Computed values

When Sc2Mn3Si5 (Ibam) is calculated with r2SCAN+SOC, the Sc orbital moment for magnetization along the a axis is 0.000 μ_B and the orbital magnetic moment of scandium with spins along the b axis is -0.002 μ_B.
We ran r2SCAN+SOC on Ni5RhPt6 intermetallic (Immm, No. 71) and found that its orbital magnetic moment of rhodium with spins along the b axis is 0.061 μ_B and its Rh orbital moment for magnetization along the a axis is 0.037 μ_B.